Computed values

At the r²SCAN+rVV10 level, a reconstruction of the clean β-phase Ga2O3 (010) face, after HCl adsorption (2.9 molecules nm⁻²) (surface area of 1.37 nm² per cell) shows a Bader charge state (average net charge) of newly added H attached to 1 O of 0.62 e and an average H–O distance for added H with 1 bonded O neighbours of 0.964 Å.
At the r²SCAN+rVV10 level, initially clean m-HfO2(001) with 11.4 HCl/nm² adsorbed (rearranged structure) (surface area of 1.05 nm² per cell) (remark: a rebuilt layer, which a real surface needn't reach) shows a Bader charge state (average net charge) of newly added H attached to 1 O of 0.63 e and an average H–O distance for added H with 1 bonded O neighbours of 0.975 Å.
At the r²SCAN+rVV10 level, I-covered Cu(111) at a coverage of 4.6 I atoms/nm², starting from the clean surface (surface area of 0.66 nm² per cell) shows a mean Bader charge (added I bonded to 3 Cu, in an hcp hollow) of -0.30 e and a mean I-Cu bond length (added I bonded to 3 Cu, in an hcp hollow) of 2.649 Å.
At the r²SCAN+rVV10 level, the hydroxyl-covered (111) facet of bixbyite-structured In2O3 carrying 3.4 bridged OH groups per square nanometer, after taking up 1.1 HCl per square nanometer (surface area of 1.78 nm² per cell) (remark: a rebuilt layer, which a real surface needn't reach) shows a Bader charge state (average net charge) of newly added H attached to 1 O of 0.61 e and an average H–O distance for added H with 1 bonded O neighbours of 0.986 Å.
At the r²SCAN+rVV10 level, hydroxylated rutile SnO2(110), with 4.7 terminal OH and 4.7 bridging OH per nm², after replacing 7.0 OH per nm² by Cl (surface area of 1.29 nm² per cell) (remark: sensitive to the slab's thickness) shows a Bader charge state (average net charge) of newly added Cl attached to 1 Sn of -0.58 e and an average Cl–Sn distance for added Cl with 1 bonded Sn neighbours of 2.359 Å.
According to r²SCAN+rVV10, the initially clean, siloxane-terminated α-quartz SiO2(0001) surface after adsorption of 1.4 HBr molecules per nm² (surface area of 1.44 nm² per cell) (remark: a rebuilt layer, which a real surface needn't reach) has a Bader charge state (average net charge) of newly added H attached to 1 O of 0.64 e and an average H–O distance for added H with 1 bonded O neighbours of 0.972 Å.
At the r²SCAN+rVV10 level, initially bare Si0.5Ge0.5(100), with buckled dimers (p(2×2)), after adsorbing 0.8 HCl per nm² (surface area of 1.23 nm² per cell) (remark: one random arrangement of the alloy) shows a Bader charge state (average net charge) of newly added Cl attached to 1 Si of -0.78 e and an average Cl–Si distance for added Cl with 1 bonded Si neighbours of 2.079 Å.
At the r²SCAN+rVV10 level, the initially bare surface of amorphous InGaZnO4 with sulfur replacing 6.0 oxygen atoms per square nanometer (surface area of 1.16 nm² per cell) (remark: a rebuilt layer, which a real surface needn't reach; one patch of a glass that a learned potential made) shows a mean Bader charge (added S bonded to 1 Ga and 2 In) of -0.92 e, a mean S-In bond length (added S bonded to 1 Ga and 2 In) of 2.614 Å and a mean S-Ga bond length (added S bonded to 1 Ga and 2 In) of 2.255 Å.
According to r²SCAN+rVV10, Si(111), with one H on each top Si atom, after adsorbing 10.4 H per nm² (1.15 nm² cell) (remark: a rebuilt layer, which a real surface needn't reach) has a Bader charge state (average net charge) of newly added H attached to 1 Si of -0.67 e and an average H–Si distance for added H with 1 bonded Si neighbours of 1.491 Å.
At the r²SCAN+rVV10 level, a slab of GaN(0001) passivated with OH on ¾ of its uppermost Ga atoms and H2O on the remaining ¼, at an added HF coverage of 7.6 per nm² (surface area of 1.05 nm² per cell) (remark: a rebuilt layer, which a real surface needn't reach; the polar slab has an unscreened field; the starting surface has a lower form) shows a Bader charge state (average net charge) of newly added F attached to 1 Ga of -0.77 e and an average F–Ga distance for added F with 1 bonded Ga neighbours of 1.841 Å.
According to r²SCAN+rVV10, AlN(10-10), with one OH on each top Al and one H on each top N, after adsorbing 4.3 HCl per nm² (0.93 nm² cell) (remark: a rebuilt layer, which a real surface needn't reach; the starting surface has a lower form) has a Bader charge state (average net charge) of newly added H attached to 1 N of 0.39 e and an average H–N distance for added H with 1 bonded N neighbours of 1.023 Å.
At the r²SCAN+rVV10 level, S-covered Ni(111) at a coverage of 9.6 S atoms/nm², starting from the clean surface (surface area of 0.62 nm² per cell) (remark: a rebuilt layer, which a real surface needn't reach; its electronic state is in doubt) shows a Bader charge state (average net charge) of newly added S attached to 4 Ni of -0.56 e and an average S–Ni distance for added S with 4 bonded Ni neighbours of 2.207 Å.
At the r²SCAN+rVV10 level, Cl-substituted bixbyite Y2O3(111) (initially bare, 4.6 O nm⁻² replaced, 2 Cl for each) (surface area of 1.94 nm² per cell) (remark: a rebuilt layer, which a real surface needn't reach) shows a Bader charge state (average net charge) of newly added Cl attached to 3 Y of -0.76 e and an average Cl–Y distance for added Cl with 3 bonded Y neighbours of 2.800 Å.
According to r²SCAN+rVV10, N-covered Ir(111) at a coverage of 1.3 N atoms/nm², starting from the clean surface (surface area of 0.76 nm² per cell) has a mean Bader charge (added N bonded to 3 Ir, in an hcp hollow) of -0.79 e and a mean N-Ir bond length (added N bonded to 3 Ir, in an hcp hollow) of 1.943 Å.
At the r²SCAN+rVV10 level, initially bare α-Al2O3(0001), after replacing 0.7 O per nm² by 2 Br each (1.37 nm² cell) shows a Bader charge state (average net charge) of newly added Br attached to 1 Al of -0.82 e and an average Br–Al distance for added Br with 1 bonded Al neighbours of 2.261 Å.
At the r²SCAN+rVV10 level, O-covered Al(111) at a coverage of 1.2 O atoms/nm², starting from the clean surface (surface area of 0.83 nm² per cell) shows a mean atoms-in-molecules (AIM) charge on added O attached to 3 Al in an fcc hollow of -1.83 e and an avg. O-Al bond length (fcc hollow, added O bonded to 3 Al) of 1.840 Å.